Formula; Symmetry; Case; Functional; Remark; Result
MgVO3; Cmcm; -; PBEsol+SOC; -; "largest on-site spin moment 0.987 Bohr magnetons; maximum absolute site-resolved orbital moment m_orb 0.013 Bohr magnetons"
Ba3 O9 Pb2 Sc1; P-3m1; -; r2SCAN; -; "lattice parameter along the a axis 5.999 angstrom; c-axis lattice parameter 7.367 angstrom"
Al1 As7 Ga4 In2; R3m; neutral Al antisite on the Ga site (AlGa) (site 1 of 4), pure-element reservoirs, 56-atom supercell; HSE06; -; formation energy E_f -0.32 eV
BaZrPd2Sb2; P-3m1; -; PET-OMAD-S (machine-learned potential); -; formation energy from the elements -0.92 eV/atom
HfTiInN; P-3m1; -; PBEsol; -; mean density of states in a window of roughly ±0.4 eV centred on EF 0.422 states/eV per atom
Cu8 Mg3 Y1; Cm; neutral vacancy on the Cu sublattice (VCu) (site 4 of 4), supercell of 36 atoms; r2SCAN; -; "average outward movement of the atoms coordinating the defect site -0.001 angstrom; maximum change in position of a host atom 0.043 angstrom"
Ba1 O3 Sr2 (100); Immm; thickness t = 7.4 Å; HSE06; -; E_vac − E_CBM 0.94 eV
Mg1 Pb3 S5 Sn1 (11-20); R3m; thickness t = 8.1 Å; r2SCAN; doubtful: the cells may differ in a second way, such as a distortion that only some of them made, so their differences needn't come from the stated change; E_vac − E_CBM 3.01 eV
Ge4 Ni1 Pt3 Ti4; Amm2; P substituting for Ge (PGe) (next to 4 Pt), substituted fraction x = 1/8; HSE06; doubtful: it includes the strain energy of another functional's geometry; substitutional energy 0.47 eV
CaCuZnAl; R3m; neutral Al vacancy, 32-atom cell; PBEsol; -; mean density of states in a window of roughly ±0.4 eV centred on EF 0.456 states/eV per atom
H4 Pd1 Rb2; P4_2/mnm; -; HSE06; -; "calculated largest energy gap near the Fermi level 4.318 eV; calculated E_LUMO − E_HOMO 4.318 eV"
GaAlSb2; Pca21; (100) surface, 15.0 Å film; HSEsol; -; valence band maximum below the vacuum level 4.86 eV
ScIn2AlN4; P2/m; Zn substituting for Al, 1 in 4; HSE06; doubtful: the moment doesn't fit the electron count, so bands are partly filled on this k-mesh; "calculated largest energy gap near the Fermi level 1.922 eV; calculated E_LUMO − E_HOMO 0.000 eV; net magnetic moment of the simulation cell (spin only) 0.500 Bohr magnetons; largest on-site spin moment 0.094 Bohr magnetons"
Ag1 Al2 Au2 Mg1 (10-10); P-3m1; thickness t = 3.9 Å; r2SCAN; -; work function φ 4.11 eV
Pb3 Yb1; -; (111)-oriented slab, slab thickness of about 8 Å; LDA; -; work function φ 3.91 eV
Cd3HgS2Te2; P3m1; -; Stillinger-Weber (force field); -; "elastic constant C44 23.14 GPa; Poisson's ratio (Voigt–Reuss–Hill average) 0.290; longitudinal sound speed in the polycrystalline material 3.612 km/s; aggregate shear-wave velocity VS 1.963 km/s; elastic Debye temperature θD 212.1 K"